Simulation summary

According to DD-r2SCAN, interstitial Ga in InGaZnO4 [P2/m] (with its cations ordered, in its lowest form at each charge) (remark: the same atoms are lower as another defect; not checked against measurements) has a lowest principal value of the elastic dipole (positive if it expands the crystal) (charge +3, Fermi level at the valence band top) of 7.6 eV, a middle principal value of the elastic dipole (positive if it expands the crystal) (charge +3, Fermi level at the valence band top) of 15.8 eV and a highest principal value of the elastic dipole (positive if it expands the crystal) (charge +3, Fermi level at the valence band top) of 40.8 eV.

At the scalar-relativistic r2SCAN level, an isolated neutral Ru–Ba atom pair (lowest electronic state found, relative to the separated-atom limit) (remark: not checked against measurements) shows an interaction energy (0.8 Å apart) of 664.9 eV, an interaction energy (0.9 Å apart) of 420.7 eV, an interaction energy (1 Å apart) of 264.1 eV, an interaction energy (1.1 Å apart) of 164.3 eV, an interaction energy (1.2 Å apart) of 101.4 eV and an interaction energy (1.3 Å apart) of 62.02 eV.

At the HSE06 on r2SCAN geometries level, an O atom (neighbours Ga at 1.88 Å (which has 3 O), Ga at 1.90 Å (4 O), Ga at 1.92 Å (5 O); 2.95 Å from the defect) at an O vacancy (charge +1; the missing O was bonded to 4 Ga; nearest metals Ga at 1.8 Å, Ga at 2.2 Å, Ga at 2.2 Å, Ga at 2.3 Å and Ga at 3.4 Å) in Ga<sub>2</sub>O<sub>3</sub> (amorphous) (remark: a learned potential made the glass; this form is never the stable one in HSE06) shows a net s spin on the atom (in its PAW sphere) of 0.005 electrons and a net p spin on the atom (in its PAW sphere) of 0.043 electrons.

According to rev-vdW-DF2//r2SCAN+rVV10, the reaction H(g) + SiH3* → SiH2* + H2(g) (abstraction by a radical) at a surface Si atom on otherwise H-covered 4H-SiC(11-20) (a neighbouring C bears H, 1.07 nm² cell) (remark: not checked against measurements) has a reaction energy (from the separated reactants to the separated products) of -0.96 eV.

At the HSE06 level, a Zr atom occupying a Sc lattice site in bixbyite Sc<sub>2</sub>O<sub>3</sub> (energetically preferred configuration in each charge state) (remark: not checked against measurements) shows a transition level above valence band (+1/-1) of 5.22 eV, a pressure coefficient of the transition level's height above the valence band (+1/-1) of 14 meV/GPa and a pressure coefficient of the transition level's depth below the conduction band (+1/-1) of -6 meV/GPa.

According to harmonic transition-state theory on rev-vdW-DF2, the reaction PH3* → PH2* + H* on Si-terminated tetragonal MoSi2(112) (remark: this method missed its lab check on barriers; the saddle has no imaginary mode on a rigid slab) has a log10 of the forward rate constant in s⁻¹ (200 °C) of 10.0, a log10 of the forward rate constant in s⁻¹ (300 °C) of 10.2, a log10 of the forward rate constant in s⁻¹ (400 °C) of 10.3, a log10 of the backward rate constant in s⁻¹ (300 °C, per site at unit coverages) of 2.8 and a log10 of the reaction probability per collision from the gas (300 °C) of -0.4.

At the r2SCAN+rVV10//rev-vdW-DF2 level, SiH<sub>2</sub>Cl adspecies on the Si termination of TaSi<sub>2</sub>(10-12) (remark: the same calculation in rev-vdW-DF2 missed its lab check) shows a formation energy (against SiH4(g), HCl(g) and H2(g)) of -1.87 eV.

At the r2SCAN on r2SCAN+rVV10 geometries level, the reaction Si-F + H2 → Si-H + HF of one molecule with one Si-F bond in fluorosilicate glass (SiOF) with 7 atomic percent fluorine (model composition Si<sub>36</sub>F<sub>8</sub>O<sub>68</sub>) (one bond (1.58 Å) selected as representative, nearest neighbors of the attacked Si: F 1.58 Å, O 1.61 Å, O 1.61 Å, O 1.61 Å, leaving F bonded to 1 Si) (remark: barely checked against measurements; the glass is a bond-switching model; probably about 0.2 eV too low, to judge by coupled cluster on molecules) shows a transition-state energy (relative to the free gas and the empty glass) of 2.66 eV and an activation barrier (from the molecule's lowest state beside the bond) of 2.70 eV.